Relaxed structures from a DFT study of Mo substituting for Si at the coincidence interface of tetragonal MoSi2(110) with O-terminated α-quartz SiO2(0001)

They can include metastable forms and reference structures, such as a clean host or a free molecule. Learned potentials proposed many of the starting structures, and made any amorphous part.

A periodic cell (Mo48O84Si128), relaxed in r2SCAN with the first 48 atoms held:
260
Lattice="13.5521 0 0 6.7438 11.755 0 -0.2335 0.089 22.9267" pbc="T T T"
Si 16.516 5.208 0.252
Si 14.206 8.975 0.281
Si 16.353 10.419 0.336
Si 7.395 2.476 0.444
Si 11.933 5.32 0.374
Si 7.378 5.059 0.493
Si 9.69 6.48 0.521
Si 7.354 10.395 0.459
Si 11.919 10.469 0.474
Mo 9.691 11.632 0.635
Si 2.939 2.711 0.666
Mo 9.672 3.852 0.741
Mo 14.16 3.919 0.703
Mo 7.372 7.801 0.739
Mo 16.52 7.82 0.676
Mo 18.681 11.581 0.721
Si 5.207 1.284 0.845
Mo 5.17 3.839 0.82
Si 14.221 6.475 0.783
Mo 11.906 7.844 0.814
Mo 14.148 11.671 0.774
Si 9.551 1.259 0.918
Si 5.196 6.381 0.853
Si 9.777 9.135 0.862
Si 18.684 9.075 0.961
Si 13.561 1.619 1.105
Si 11.735 5.017 20.385
Si 16.52 6.663 20.63
Si 7.005 3.799 20.745
Si 12.997 10.16 20.708
Si 10.858 0.272 20.845
Si 2.146 1.629 20.866
O 11.549 3.495 20.899
Si 7.978 8.313 20.953
O 2.802 5.294 21.49
O 13.618 8.91 21.526
O 2.365 0.235 21.636
O 16.378 7.924 21.607
O 7.434 2.557 21.688
O 6.739 5.064 21.739
O 11.591 6.006 21.662
O 17.234 10.795 21.851
O 12.468 11.173 21.883
O 11.331 1.356 22
O 8.478 7.139 22.009
O 7.2 9.367 21.969
O 1.94 2.75 22.056
Si 11.523 3.014 22.494
Si 4.027 0.57 2.942
Mo 1.797 1.892 2.884
Si 8.575 3.21 2.911
Si 13.045 3.311 2.931
Si 6.302 4.489 2.925
Si 10.806 4.508 2.855
Si 15.308 4.537 2.895
Mo 8.556 5.835 2.938
Si 10.82 7.138 2.939
Si 15.353 7.156 2.92
Si 8.512 8.42 2.935
Si 13.061 8.462 2.913
Si 8.548 11.045 2.892
Si 13.071 11.03 2.908
Si 17.547 11.043 2.89
Si 8.534 0.562 3.012
Mo 6.288 1.899 3.009
Mo 10.83 1.88 2.997
Si 4.046 3.236 2.963
Mo 4.036 5.839 3.01
Mo 13.073 5.848 2.96
Si 6.31 7.125 2.975
Si 17.534 8.43 3.02
Mo 6.293 9.737 3.016
Mo 15.326 9.739 3.009
Mo 10.785 9.753 3.018
Si 13.065 0.482 3.072
Si 0.667 1.272 5.214
Si 5.184 1.257 5.185
Si 9.713 1.27 5.233
Si 2.89 2.56 5.187
Si 7.433 2.561 5.223
Si 11.932 2.568 5.24
Mo 5.164 3.87 5.218
Mo 9.693 3.871 5.209
Mo 14.198 3.857 5.194
Si 7.441 5.179 5.185
Si 11.942 5.182 5.206
Si 16.448 5.182 5.224
Si 5.146 6.476 5.205
Si 9.661 6.467 5.174
Si 14.177 6.48 5.186
Mo 7.414 7.789 5.237
Mo 11.933 7.785 5.215
Mo 16.447 7.786 5.246
Si 5.161 9.1 5.24
Si 9.675 9.098 5.203
Si 14.199 9.108 5.193
Si 7.405 10.384 5.236
Si 11.927 10.396 5.222
Si 16.426 10.395 5.217
Mo 9.644 11.724 5.209
Mo 14.18 11.713 5.241
Mo 18.701 11.704 5.253
Si 4.03 0.598 7.43
Si 10.811 7.133 7.439
Si 8.579 0.644 7.544
Si 13.059 0.633 7.479
Mo 1.769 1.922 7.457
Mo 6.29 1.907 7.46
Mo 10.789 1.934 7.515
Si 4.047 3.232 7.452
Si 8.574 3.23 7.488
Si 13.057 3.225 7.539
Si 6.289 4.52 7.458
Si 10.822 4.515 7.52
Si 15.321 4.522 7.522
Mo 4.026 5.839 7.458
Mo 8.548 5.828 7.463
Mo 13.077 5.824 7.475
Si 6.286 7.123 7.499
Si 15.316 7.157 7.46
Si 8.549 8.423 7.487
Si 13.062 8.448 7.474
Si 17.581 8.465 7.512
Mo 6.265 9.724 7.529
Mo 10.787 9.747 7.458
Mo 15.301 9.773 7.487
Si 8.514 11.047 7.488
Si 13.048 11.064 7.483
Si 17.555 11.087 7.519
Si 2.935 2.477 9.641
Mo 5.152 3.877 9.601
Mo 11.966 7.782 9.65
Mo 11.926 0.049 9.663
Si 5.13 1.283 9.657
Si 14.148 1.292 9.689
Si 7.396 2.6 9.695
Mo 9.695 3.895 9.687
Si 7.437 5.128 9.678
Si 2.956 5.266 9.74
Si 9.767 6.445 9.664
Si 5.117 6.465 9.748
Si 14.191 6.492 9.703
Mo 7.448 7.738 9.745
Mo 16.442 7.874 9.685
Si 9.733 9.058 9.728
Si 16.41 10.583 9.734
Mo 9.587 11.688 9.65
Mo 14.113 11.753 9.721
Mo 14.327 3.858 9.788
Si 12.011 5.114 9.802
Si 14.19 9.159 9.765
Si 7.377 10.399 9.822
Si 11.843 10.389 9.754
Mo 5.184 9.152 9.943
Mo 9.765 1.412 10.476
Mo 12.034 2.523 10.855
Si 6.767 0.571 11.946
O 9.88 3.29 11.904
Si 15.609 3.964 11.868
Si 7.653 6.642 11.909
Si 16.692 8.738 11.906
Si 8.955 11.397 11.925
Si 12.303 7.592 11.967
O 3.5 3.248 12.337
O 5.438 1.34 12.534
O 8.708 5.628 12.642
O 18.233 8.789 12.569
O 12.582 2.083 12.664
O 0.881 0.092 12.757
O 13.603 7.015 12.767
O 9.609 10.22 12.821
O 6.369 6.675 12.945
O 15.761 9.621 12.904
O 15.306 4.948 13.127
O 11.305 8.101 13.147
Si 9.373 4.226 13.178
O 7.621 0.182 13.275
Si 4.487 2.398 13.331
Si 13.41 1.052 13.591
Si 5.546 7.896 13.639
Si 14.339 6.043 13.835
Si 10.457 9.301 13.822
Si 15.23 10.737 13.95
O 8.203 3.47 14.044
O 5.506 3.387 14.101
O 10.612 4.673 14.149
O 3.497 1.565 14.307
O 6.667 8.844 14.325
O 12.372 0.141 14.444
O 11.53 10.285 14.526
O 14.389 1.856 14.614
O 13.186 5.269 14.645
O 15.323 6.948 14.748
O 4.458 7.28 14.656
O 16.501 11.404 14.653
O 9.368 8.583 14.765
Si 6.87 3.478 14.99
O 14.204 10.016 14.96
Si 11.72 5.035 15.291
Si 2.272 1.806 15.358
Si 7.883 8.695 15.397
Si 17.864 11.728 15.451
Si 16.703 7.07 15.594
Si 12.729 10.171 15.613
O 6.753 4.855 15.825
O 6.913 2.204 15.992
O 2.483 3.247 16.025
O 11.342 6.386 16.125
O 7.645 7.332 16.193
O 10.855 1.342 16.258
O 11.869 3.788 16.304
O 7.863 9.994 16.333
O 2.34 0.603 16.432
O 3.382 5.71 16.421
O 12.46 8.824 16.428
O 18.15 10.499 16.468
O 12.676 11.515 16.494
O 16.566 8.358 16.56
Si 7.279 5.941 16.9
Si 6.537 1.116 17.133
Si 2.737 4.402 17.116
Si 11.309 2.568 17.199
Si 11.925 7.495 17.165
Si 8.507 11.114 17.292
Si 17.36 9.466 17.442
O 8.636 5.352 17.541
O 14.864 4.799 17.763
O 7.922 0.729 17.888
O 13.226 6.908 17.917
O 10.011 3.104 18.007
O 6.117 6.274 17.974
O 5.392 1.704 18.116
O 12.485 2.034 18.179
O 3.795 3.849 18.188
O 10.733 7.999 18.151
O 9.72 10.478 18.158
O 7.284 11.626 18.202
O 4.923 8.697 18.336
O 16.262 10.314 18.29
Si 9.36 4.44 18.654
Si 14.181 5.899 18.741
Si 5.566 7.373 19.039
Si 15.346 11.48 18.961
Si 13.255 0.929 19.078
Si 4.554 2.728 19.059
Si 10.367 9.293 19.064
O 10.569 5.311 19.298
O 15.372 6.705 19.468
O 8.226 4.052 19.725
O 13.217 5.122 19.766
O 11.73 9.783 19.771
O 14.14 10.833 19.8
O 9.577 0.609 19.928
O 3.435 1.943 19.929
O 4.431 6.665 19.919
O 6.863 7.807 19.916
O 18.9 11.812 19.908
O 0.762 1.684 20.029
O 5.62 3.488 19.99
O 9.256 8.885 20.176

A periodic cell (Mo48O84Si128), relaxed in r2SCAN with the first 48 atoms held:
260
Lattice="13.5521 0 0 6.7438 11.755 0 -0.2335 0.089 22.9267" pbc="T T T"
Si 16.516 5.208 0.252
Si 14.206 8.975 0.281
Si 16.353 10.419 0.336
Si 7.395 2.476 0.444
Si 11.933 5.32 0.374
Si 7.378 5.059 0.493
Si 9.69 6.48 0.521
Si 7.354 10.395 0.459
Si 11.919 10.469 0.474
Mo 9.691 11.632 0.635
Si 2.939 2.711 0.666
Mo 9.672 3.852 0.741
Mo 14.16 3.919 0.703
Mo 7.372 7.801 0.739
Mo 16.52 7.82 0.676
Mo 18.681 11.581 0.721
Si 5.207 1.284 0.845
Mo 5.17 3.839 0.82
Si 14.221 6.475 0.783
Mo 11.906 7.844 0.814
Mo 14.148 11.671 0.774
Si 9.551 1.259 0.918
Si 5.196 6.381 0.853
Si 9.777 9.135 0.862
Si 18.684 9.075 0.961
Si 13.561 1.619 1.105
Si 11.735 5.017 20.385
Si 16.52 6.663 20.63
Si 7.005 3.799 20.745
Si 12.997 10.16 20.708
Si 10.858 0.272 20.845
Si 2.146 1.629 20.866
O 11.549 3.495 20.899
Si 7.978 8.313 20.953
O 2.802 5.294 21.49
O 13.618 8.91 21.526
O 2.365 0.235 21.636
O 16.378 7.924 21.607
O 7.434 2.557 21.688
O 6.739 5.064 21.739
O 11.591 6.006 21.662
O 17.234 10.795 21.851
O 12.468 11.173 21.883
O 11.331 1.356 22
O 8.478 7.139 22.009
O 7.2 9.367 21.969
O 1.94 2.75 22.056
Si 11.523 3.014 22.494
Si 4.033 0.565 2.939
Mo 1.803 1.886 2.885
Si 8.579 3.207 2.91
Si 13.053 3.309 2.928
Si 6.307 4.484 2.927
Si 10.81 4.504 2.855
Si 15.313 4.531 2.895
Mo 8.56 5.829 2.94
Si 10.824 7.132 2.942
Si 15.356 7.148 2.92
Si 8.519 8.412 2.934
Si 13.064 8.455 2.913
Si 8.554 11.038 2.884
Si 13.073 11.022 2.902
Si 17.55 11.037 2.886
Si 8.536 0.554 3.006
Mo 6.293 1.894 3.01
Mo 10.837 1.875 2.986
Si 4.051 3.231 2.964
Mo 4.04 5.832 3.011
Mo 13.077 5.843 2.963
Si 6.316 7.116 2.977
Si 17.534 8.42 3.012
Mo 6.301 9.729 3.009
Mo 10.79 9.746 3.019
Mo 15.329 9.73 3.006
Si 13.074 0.474 3.065
Si 5.194 1.25 5.186
Si 0.675 1.262 5.208
Si 9.72 1.262 5.203
Si 2.899 2.55 5.189
Si 7.441 2.556 5.222
Si 11.945 2.561 5.218
Mo 14.209 3.848 5.197
Mo 5.173 3.864 5.226
Mo 9.698 3.864 5.212
Si 2.905 5.172 5.226
Si 7.45 5.17 5.194
Si 11.948 5.171 5.21
Si 5.154 6.465 5.212
Si 9.669 6.456 5.184
Si 14.184 6.467 5.183
Mo 7.429 7.769 5.236
Mo 11.941 7.771 5.225
Mo 16.452 7.77 5.244
Si 5.16 9.081 5.206
Si 9.686 9.084 5.204
Si 14.207 9.094 5.193
Si 7.415 10.369 5.229
Si 11.935 10.383 5.223
Si 16.435 10.379 5.207
Mo 9.657 11.714 5.2
Mo 14.187 11.699 5.233
Mo 18.704 11.695 5.237
Si 4.043 0.583 7.423
Si 15.336 7.14 7.448
Mo 6.271 9.711 7.434
Si 8.544 11.04 7.434
Si 8.574 0.612 7.46
Si 13.057 0.623 7.475
Mo 1.773 1.907 7.46
Mo 6.31 1.899 7.463
Mo 10.816 1.927 7.468
Si 4.056 3.222 7.457
Si 8.583 3.217 7.503
Si 13.068 3.207 7.534
Si 6.301 4.507 7.479
Si 10.824 4.49 7.536
Si 15.33 4.499 7.528
Mo 4.032 5.828 7.476
Mo 8.56 5.803 7.497
Mo 13.092 5.807 7.488
Si 6.306 7.128 7.5
Si 10.823 7.113 7.458
Si 8.565 8.412 7.51
Si 13.072 8.433 7.48
Si 17.61 8.455 7.518
Mo 10.802 9.727 7.462
Mo 15.323 9.752 7.489
Si 13.064 11.05 7.495
Si 17.582 11.051 7.499
Si 7.25 10.347 9.508
Si 5.126 1.264 9.641
Si 2.946 2.449 9.647
Mo 5.158 3.862 9.607
Mo 9.577 11.638 9.637
Si 9.776 1.286 9.725
Si 14.132 1.281 9.722
Si 7.379 2.567 9.735
Si 7.457 5.101 9.736
Si 9.741 6.446 9.707
Si 5.176 6.476 9.719
Si 14.223 6.462 9.705
Mo 11.991 7.759 9.678
Mo 16.488 7.842 9.695
Si 11.887 10.38 9.736
Mo 14.135 11.741 9.697
Mo 18.686 11.719 9.659
Mo 14.311 3.815 9.802
Mo 9.735 3.866 9.784
Si 12.058 5.083 9.764
Si 2.977 5.234 9.767
Mo 7.489 7.744 9.766
Si 9.795 9.011 9.798
Si 14.219 9.15 9.773
Si 16.428 10.48 9.758
Mo 18.662 9.138 10.368
Mo 11.918 2.529 10.816
Mo 8.369 10.642 11.558
Si 6.737 0.51 11.928
O 10.055 3.676 11.938
Si 15.61 3.888 11.893
Si 7.63 6.678 11.924
Si 12.36 7.499 12.002
Si 16.627 8.718 11.951
O 3.507 3.176 12.322
O 5.383 1.244 12.502
O 12.439 2.042 12.625
O 18.252 8.772 12.554
O 13.703 6.883 12.693
O 9.702 9.846 12.655
O 8.756 5.853 12.756
O 7.435 11.774 12.753
O 6.318 6.638 12.93
O 15.765 9.625 12.967
Si 9.436 4.426 13.227
O 15.325 4.832 13.19
O 7.604 0.176 13.26
Si 4.498 2.342 13.327
O 11.449 7.898 13.291
Si 13.321 1.061 13.574
Si 5.57 7.88 13.651
Si 14.385 5.978 13.85
Si 10.52 9.13 13.811
O 5.569 3.332 14.03
O 8.241 3.596 14.011
Si 15.207 10.759 13.981
O 10.611 4.802 14.285
O 6.738 8.819 14.271
O 3.524 1.587 14.367
O 12.32 0.207 14.521
O 14.385 1.888 14.5
O 11.531 10.217 14.47
O 13.221 5.293 14.714
O 15.37 6.934 14.71
O 4.48 7.334 14.693
O 16.453 11.443 14.703
O 9.423 8.525 14.83
Si 6.908 3.5 14.948
O 14.184 10.025 14.981
Si 2.23 1.817 15.324
Si 11.759 5.083 15.381
Si 7.919 8.668 15.397
Si 17.813 11.755 15.507
Si 16.716 7.064 15.605
Si 12.696 10.201 15.599
O 6.714 4.856 15.813
O 6.983 2.233 15.964
O 2.401 3.246 16.037
O 11.399 6.422 16.222
O 7.606 7.321 16.19
O 10.803 1.353 16.335
O 7.863 9.969 16.327
O 2.252 0.609 16.397
O 11.891 3.8 16.355
O 3.398 5.684 16.396
O 12.63 11.593 16.405
O 12.433 8.91 16.503
O 18.114 10.495 16.481
O 16.546 8.332 16.59
Si 7.255 5.926 16.895
Si 6.539 1.15 17.09
Si 2.705 4.405 17.107
Si 11.305 2.584 17.24
Si 11.934 7.566 17.233
Si 8.477 11.113 17.276
O 8.62 5.346 17.533
Si 17.342 9.452 17.458
O 14.839 4.867 17.73
O 7.897 0.705 17.87
O 10.012 3.122 18.046
O 6.104 6.26 17.981
O 13.238 7.014 18.003
O 5.396 1.754 18.071
O 12.485 2.035 18.205
O 3.745 3.85 18.199
O 10.706 8.029 18.189
O 9.704 10.514 18.156
O 7.253 11.602 18.196
O 4.918 8.69 18.342
O 16.245 10.299 18.306
Si 9.354 4.463 18.663
Si 14.175 5.936 18.751
Si 4.547 2.739 19.049
Si 5.566 7.367 19.043
Si 15.337 11.482 18.957
Si 13.252 0.917 19.082
Si 10.347 9.337 19.077
O 10.561 5.333 19.31
O 15.38 6.713 19.475
O 8.224 4.073 19.736
O 13.212 5.125 19.755
O 11.721 9.816 19.773
O 14.141 10.842 19.813
O 9.581 0.609 19.918
O 3.444 1.938 19.932
O 4.436 6.663 19.933
O 6.872 7.801 19.91
O 18.903 11.802 19.92
O 0.769 1.672 20.023
O 5.62 3.492 19.982
O 9.245 8.928 20.194

A periodic cell (Mo48O84Si128, net moment 0.9 μB), relaxed in r2SCAN with the first 48 atoms held:
260
Lattice="13.5521 0 0 6.7438 11.755 0 -0.2335 0.089 22.9267" pbc="T T T"
Si 16.516 5.208 0.252
Si 14.206 8.975 0.281
Si 16.353 10.419 0.336
Si 7.395 2.476 0.444
Si 11.933 5.32 0.374
Si 7.378 5.059 0.493
Si 9.69 6.48 0.521
Si 7.354 10.395 0.459
Si 11.919 10.469 0.474
Mo 9.691 11.632 0.635
Si 2.939 2.711 0.666
Mo 9.672 3.852 0.741
Mo 14.16 3.919 0.703
Mo 7.372 7.801 0.739
Mo 16.52 7.82 0.676
Mo 18.681 11.581 0.721
Si 5.207 1.284 0.845
Mo 5.17 3.839 0.82
Si 14.221 6.475 0.783
Mo 11.906 7.844 0.814
Mo 14.148 11.671 0.774
Si 9.551 1.259 0.918
Si 5.196 6.381 0.853
Si 9.777 9.135 0.862
Si 18.684 9.075 0.961
Si 13.561 1.619 1.105
Si 11.735 5.017 20.385
Si 16.52 6.663 20.63
Si 7.005 3.799 20.745
Si 12.997 10.16 20.708
Si 10.858 0.272 20.845
Si 2.146 1.629 20.866
O 11.549 3.495 20.899
Si 7.978 8.313 20.953
O 2.802 5.294 21.49
O 13.618 8.91 21.526
O 2.365 0.235 21.636
O 16.378 7.924 21.607
O 7.434 2.557 21.688
O 6.739 5.064 21.739
O 11.591 6.006 21.662
O 17.234 10.795 21.851
O 12.468 11.173 21.883
O 11.331 1.356 22
O 8.478 7.139 22.009
O 7.2 9.367 21.969
O 1.94 2.75 22.056
Si 11.523 3.014 22.494
Si 4.029 0.564 2.943
Mo 1.801 1.886 2.886
Si 8.577 3.207 2.909
Si 13.051 3.311 2.926
Si 6.304 4.485 2.927
Si 10.807 4.506 2.855
Si 15.31 4.532 2.896
Mo 8.557 5.831 2.941
Si 10.82 7.134 2.941
Si 15.355 7.15 2.921
Si 8.516 8.414 2.935
Si 13.06 8.457 2.914
Si 8.551 11.037 2.891
Si 13.069 11.022 2.905
Si 17.549 11.036 2.885
Si 8.532 0.554 3.007
Mo 6.289 1.896 3.011
Mo 10.835 1.875 2.988
Si 4.049 3.232 2.965
Mo 4.037 5.833 3.013
Mo 13.073 5.846 2.964
Si 6.313 7.12 2.981
Si 17.535 8.423 3.019
Mo 6.297 9.728 3.017
Mo 10.786 9.747 3.023
Mo 15.326 9.731 3.009
Si 13.072 0.473 3.066
Si 5.189 1.249 5.187
Si 0.672 1.262 5.207
Si 9.717 1.262 5.202
Si 2.894 2.551 5.187
Si 7.436 2.557 5.222
Si 11.942 2.562 5.215
Mo 5.168 3.865 5.23
Mo 9.693 3.866 5.212
Mo 14.203 3.852 5.197
Si 7.444 5.17 5.192
Si 11.943 5.173 5.208
Si 16.453 5.174 5.228
Si 5.148 6.466 5.214
Si 9.662 6.459 5.185
Si 14.179 6.47 5.182
Mo 7.424 7.771 5.242
Mo 11.933 7.776 5.229
Si 5.166 9.086 5.236
Si 9.678 9.089 5.213
Si 14.199 9.098 5.195
Si 7.411 10.366 5.249
Si 11.921 10.384 5.238
Si 16.431 10.38 5.208
Mo 9.65 11.712 5.212
Mo 14.179 11.701 5.234
Mo 18.705 11.691 5.24
Mo 16.449 7.773 5.251
Si 4.036 0.589 7.425
Si 10.806 7.127 7.448
Si 15.32 7.143 7.45
Si 8.57 0.613 7.46
Si 13.056 0.614 7.46
Mo 1.771 1.909 7.454
Mo 6.308 1.9 7.462
Mo 10.814 1.927 7.459
Si 4.053 3.221 7.458
Si 8.581 3.216 7.504
Si 13.061 3.202 7.528
Si 6.298 4.508 7.491
Si 10.822 4.485 7.529
Si 15.321 4.504 7.527
Mo 4.024 5.833 7.484
Mo 8.552 5.797 7.499
Mo 13.079 5.811 7.489
Si 6.298 7.135 7.473
Si 8.58 8.43 7.541
Si 13.056 8.437 7.484
Si 17.604 8.467 7.539
Mo 6.27 9.711 7.497
Mo 10.774 9.73 7.489
Mo 15.308 9.755 7.484
Si 8.519 11.023 7.487
Si 13.045 11.051 7.493
Si 17.579 11.054 7.497
Si 5.13 1.283 9.63
Si 2.928 2.475 9.641
Mo 5.149 3.865 9.611
Mo 9.595 11.698 9.648
Mo 18.701 11.692 9.64
Si 9.787 1.284 9.714
Si 14.139 1.257 9.664
Si 7.379 2.566 9.737
Si 9.763 6.434 9.668
Si 5.14 6.481 9.726
Si 14.189 6.462 9.703
Mo 7.513 7.759 9.74
Mo 11.94 7.77 9.695
Mo 16.443 7.85 9.696
Si 7.367 10.355 9.736
Si 11.851 10.385 9.72
Si 16.409 10.489 9.74
Mo 14.121 11.734 9.69
Mo 9.746 3.849 9.783
Mo 14.286 3.807 9.791
Si 7.477 5.093 9.767
Si 12.035 5.07 9.757
Si 2.955 5.248 9.776
Si 14.203 9.151 9.768
Mo 5.111 9.131 10.195
Mo 9.649 9.045 10.409
Mo 11.981 2.494 10.78
Si 6.786 0.56 11.92
O 10.08 3.649 11.947
Si 15.653 3.94 11.85
Si 7.7 6.675 11.904
Si 16.675 8.747 11.922
Si 8.958 11.338 11.902
Si 12.339 7.507 11.993
O 3.538 3.21 12.32
O 5.445 1.284 12.54
O 12.571 1.873 12.55
O 18.276 8.781 12.525
O 9.681 9.902 12.504
O 13.663 6.921 12.729
O 8.812 5.855 12.761
O 7.664 11.623 12.849
O 6.387 6.684 12.906
O 15.81 9.658 12.939
O 15.34 4.879 13.149
O 7.715 0.259 13.222
Si 9.463 4.412 13.224
Si 4.526 2.381 13.325
O 11.401 7.976 13.252
Si 13.425 0.941 13.552
Si 5.567 7.884 13.62
Si 14.39 5.995 13.842
Si 10.487 9.202 13.764
Si 15.246 10.794 13.945
O 8.25 3.604 14.007
O 5.567 3.378 14.056
O 3.541 1.593 14.344
O 10.635 4.773 14.295
O 6.664 8.842 14.326
O 11.47 10.303 14.425
O 12.39 0.09 14.467
O 14.418 1.827 14.497
O 4.47 7.278 14.624
O 13.243 5.274 14.702
O 15.359 6.949 14.719
O 9.345 8.632 14.722
O 16.49 11.416 14.73
O 14.143 10.074 14.878
Si 6.923 3.535 14.952
Si 2.26 1.821 15.327
Si 11.782 5.092 15.378
Si 7.877 8.712 15.398
Si 12.675 10.251 15.537
Si 17.88 11.743 15.479
Si 16.729 7.068 15.579
O 6.743 4.905 15.795
O 6.992 2.275 15.98
O 2.404 3.263 16.016
O 10.914 1.394 16.234
O 11.418 6.461 16.172
O 7.676 7.354 16.207
O 7.864 10.008 16.331
O 2.304 0.624 16.41
O 11.925 3.852 16.402
O 3.4 5.7 16.395
O 12.414 8.945 16.423
O 12.628 11.63 16.36
O 16.599 8.36 16.539
O 18.16 10.533 16.519
Si 7.282 5.958 16.893
Si 6.543 1.17 17.082
Si 2.708 4.417 17.099
Si 11.327 2.598 17.221
Si 11.956 7.598 17.189
Si 8.495 11.137 17.287
O 8.628 5.351 17.538
Si 17.361 9.47 17.451
O 14.842 4.876 17.723
O 7.894 0.698 17.857
O 10.001 3.105 18.002
O 6.114 6.291 17.961
O 13.267 7.049 17.952
O 5.397 1.753 18.071
O 12.472 2.041 18.219
O 3.747 3.848 18.184
O 10.734 8.047 18.159
O 9.712 10.519 18.162
O 7.27 11.636 18.196
O 16.236 10.295 18.283
O 4.915 8.702 18.354
Si 9.354 4.442 18.653
Si 14.175 5.958 18.731
Si 15.335 11.477 18.948
Si 4.546 2.741 19.046
Si 5.565 7.374 19.044
Si 13.25 0.928 19.092
Si 10.354 9.334 19.073
O 10.557 5.31 19.307
O 15.38 6.72 19.472
O 8.22 4.049 19.721
O 13.197 5.158 19.727
O 11.722 9.813 19.774
O 14.139 10.839 19.806
O 9.584 0.6 19.907
O 3.439 1.94 19.923
O 4.434 6.657 19.923
O 6.867 7.802 19.915
O 18.906 11.8 19.922
O 0.762 1.684 20.034
O 5.617 3.495 19.981
O 9.247 8.909 20.178
